DFT results

With RPBE, we obtain for tetragonal Ru2LaGe2 (No. 139) (P = 8 GPa) a density of states N(E) averaged over approximately EF ± 0.2 eV of 0.446 states/eV per atom. With HSE06@PBE, we obtain for hexagonal Y2MgTe4 (No. 187) a computed band gap of 1.9 eV. With PET-OMAD-S (machine-learned potential), we obtain for cuprite Cu2O (+2.4% isotropic strain within the (001) plane) an E_strain of 0.129 meV/atom and a mean in-plane stress σ∥ (positive = tensile) of 0.127 GPa. With LDA, we obtain for tetragonal NbTaK2S6 (No. 123) a bulk elastic modulus of 93 GPa. With revPBE, we obtain for trigonal Ge2As2Te5 (No. 164) ([11-20] axis strained uniaxially by +0.5%) a computed smallest direct gap of 0.298 eV. With LDA, we obtain for cubic Ag2Na (No. 227) a wavenumber of the lowest-lying optical phonon at the Brillouin zone centre (negative if imaginary) of 62.80 cm^-1. Calculations on tetragonal Zn2HfBa (No. 123) ([110] axis strained uniaxially by +2%) with r2SCAN yield a computed band gap of 0.0 eV. With PBEsol, we obtain for tetragonal ZrHfSi2O8 (No. 119) a volume per atom of 11 Å³/atom. Calculations on V2Mo4TlO17 (P-3m1) with r2SCAN yield a maximum site-projected spin moment of 0.080 μ_B. Calculations on tetragonal CrZr2B2 (No. 127) (+2% isotropic strain within the (001) plane) with PBE (remark: not the ground state) yield a volume per atom of 14 Å³/atom. With PBEsol, we obtain for an ultrathin sheet of ReMoNb2SeS7 (ε_biax = +3% in plane) a mean nearest-neighbour distance of 2.429 Å, a separation of the outermost nuclei along the surface normal of 3.254 Å, a minimum first-shell coordination distance d_min of Re of 2.368 Å and a maximum first-shell Re–neighbour separation r_max of 2.496 Å. With PBE+U, we obtain for NiVO3F2 (Cmcm) a formation energy per atom of -2.0 eV atom⁻¹. With r2SCAN, we obtain for tetragonal Cu2CaS2 (No. 139) a density of 4.605 g/cc, a mean nearest-neighbour distance of 2.517 Å, a unit-cell edge length a of 3.657 Å, a c-axis length of 12.47 Å and an average distance from the Ca site to its 8 nearest neighbors of 3.031 Å. Calculations on orthorhombic YAuH4 (No. 65) with r2SCAN+rVV10 yield a volume per atom of 11 Å³/atom. With PET-MAD-S 1.6 (machine-learned potential), we obtain for rhombohedral SnGeSi8C10 (No. 160) a Voigt–Reuss–Hill shear modulus of 157.4 GPa, an aggregate Young's modulus Y (VRH) of 372.7 GPa, an elastic stiffness constant C11 of 424.6 GPa, an elastic stiffness constant C12 of 102.0 GPa, an elastic stiffness constant C13 of 57.77 GPa and an elastic stiffness constant C33 of 486.4 GPa. With PBE, we obtain for tetragonal Al2FeRu (No. 123) (P = 2 GPa) a ΔV/V0 of -1.084 %. With r2SCAN, we obtain for Sc2InGaO6 (R3) a static k value of 16. With PBE, we obtain for In2Si2O7 (C2/m) a computed band gap of 2.7 eV. With PBE, we obtain for rock-salt ScN a unit-cell edge length a of 4.518 Å, a density of 4.247 g/cc, a mean nearest-neighbour distance of 2.259 Å, a minimum first-shell coordination distance d_min of N of 2.259 Å and a maximum first-shell N–neighbour separation r_max of 2.259 Å. When it is measured, a = 4.505 Å (NaCl type) and the density is 4.21 g/cm³ (cubic, theoretical density). With PET-MAD-S 1.6 (machine-learned potential), we obtain for LuGa2AlS6 (R3) a bulk elastic modulus of 87 GPa. With LDA, we obtain for V2W3C2N3 (Pm) (-3% biaxial strain in the (001) plane) a density of states N(E) averaged over approximately EF ± 0.2 eV of 0.171 states/eV per atom and a mean in-plane stress σ∥ (positive = tensile) of -30.87 GPa. Calculations on trigonal Ir3PdSi2 (No. 164) (P = 3 GPa) with PBE yield a computed band gap of 0.0 eV. With PET-MAD-S 1.6 (machine-learned potential), we obtain for MoN (P63/mmc) (+3.6% shear strain between [1-100] and [0001]) an E_strain of 6.949 meV/atom and a shearing stress (τ) of 6.268 GPa. With PBE, we obtain for MgZn2O3 (Cm) (+1.6% uniaxial strain along [100]) an E_strain of 1.072 meV/atom and a uniaxial tensile stress (negative in compression) of 1.865 GPa. With MACE-MPA-0 (machine-learned potential), we obtain for rhombohedral SnZr2Hf2S10 (No. 166) a volume per atom of 20 Å³/atom. Calculations on YNbO4 (P2/c) with PBEsol yield a unit-cell edge length a of 5.090 Å, a unit-cell edge length b of 5.396 Å, a c-axis length of 5.283 Å, a density of 5.659 g/cc, a mean nearest-neighbour distance of 1.966 Å and a lattice angle β of the conventional cell of 96.10 deg. Measurements on YNbO4 (C2/c) find a density of 5.52 g/cm³. Calculations on hexagonal GaAs (No. 186) (at the lattice parameters of InAs) with PET-OMAD-S (machine-learned potential) yield a bulk elastic modulus of 20 GPa. When unstrained GaAs (zincblende, F-43m) is measured, the bulk modulus is 74.8 GPa. Calculations on rhombohedral CrAgSeTe (No. 160) (+1.5% isotropic strain within the (0001) plane) with PBEsol yield a maximum site-projected spin moment of 2.976 μ_B, an E_strain of 2.671 meV/atom and a mean in-plane stress σ∥ (positive = tensile) of 1.304 GPa. Calculations on tetragonal CuAgTi2 (No. 99) ((001) biaxial strain, ε∥ = +1.5%, ε⊥ = 0) with PBE yield a mean nearest-neighbour distance of 2.730 Å, a minimum first-shell coordination distance d_min of Ti of 2.673 Å and a maximum first-shell Ti–neighbour separation r_max of 3.304 Å. Calculations on trigonal SnSi2 (No. 156) (at the lattice parameters of GeSi2) with PBEsol yield a mean nearest-neighbour distance of 2.347 Å and an average distance from the Sn site to its 4 nearest neighbors of 2.433 Å. With GLLB-SC, we obtain for BAlP2 (P-4m2) a computed band gap of 1.3 eV. With optB88-vdW, we obtain for IrPtNi6Si8 (Pm) (remark: doubtful: it includes the strain energy of another functional's geometry) a formation energy per atom of -0.4 eV atom⁻¹.